First-principles data

When trigonal Hf3Pt2NiGe3 (P3m1, no. 156) is calculated with DFT (PBEsol), the elastic Debye temperature θ_D is 303.3 K.